When the (11-20) surface of CdHgZn3S5 in R3m (3.9 Å film) is calculated with DFT-PBEsol, the electron affinity is 3.7 eV.